First-principles data

- BiGaO3 [Pcca], Zr at the Bi position (ZrBi), 1 in 8: hybrid DFT (HSE06) (remark: doubtful: it includes the strain energy of another functional's geometry) ΔE_sub -4.41 eV
- Mg2Ir5CuB2 [P4/mbm], Zn at the Ir position (ZnIr) (4-fold site), 1 in 20: SevenNet-0 (machine-learned potential) ΔE_sub 0.38 eV
- Hg2ZnSTe2 [Cm], Cl at the Te position (ClTe) (site 2 of 4), 1 in 12: MS-B86bl (remark: doubtful: it includes the strain energy of another functional's geometry) ΔE_sub -0.50 eV
- Sc4Sb3Se [Pmm2], S at the Se position (SSe), 1 in 4: DFT (r2SCAN) ΔE_sub -0.11 eV
- CrCuAl [P4/nmm], Cd at the Al position (CdAl), 1 in 8: r2SCAN+SOC ΔE_sub 1.63 eV
- ScNi2Al2 [P4/nmm], Ta at the Sc position (TaSc), 1 in 8: DFT (r2SCAN) ΔE_sub 1.56 eV
- Hf2Ga2Al [P4/mbm], Ti at the Hf position (TiHf), 1 in 16: DFT (PBEsol) ΔE_sub 0.25 eV
- RbTlS [P3m1], Se at the S position (SeS), 1 in 9: r2SCAN+D4 ΔE_sub 0.01 eV
- Ba3Mg2Zn [P4/mmm], Cd at the Zn position (CdZn), 1 in 4: SevenNet-l3i5 (machine-learned potential) ΔE_sub -0.32 eV
- Ca2SnO4 [Pbam], Sc substituting for Ca, 1 in 8: PET-OMat-S (machine-learned potential) ΔE_sub -0.08 eV
- ZnInAlTe4 [I-4], Pb at the In position (PbIn), 1 in 8: hybrid DFT (HSE06) (remark: doubtful: it includes the strain energy of another functional's geometry) ΔE_sub 1.23 eV
- MgLa3Bi5 [P63/mcm], Pb at the Bi position (PbBi) (8-fold site), 1 in 20: hybrid DFT (HSE06) ΔE_sub 0.39 eV
- Pt3Cu8 [C2/m], Fe substituting for Pt (next to 11 Cu and 1 Pt), 1 in 9: MACE-MPA-0 (machine-learned potential) ΔE_sub 0.93 eV
- CuAu-type NbIr, Zr at the Ir position (ZrIr), 1 in 16: PET-OMAD-S (machine-learned potential) ΔE_sub 1.55 eV
- Ca3GaN [Pm-3m], P substituting for N, 1 in 7: DFT (r2SCAN) ΔE_sub 0.64 eV
- PdAl [P213], Cu substituting for Al, 1 in 16: DFT (r2SCAN) ΔE_sub 1.75 eV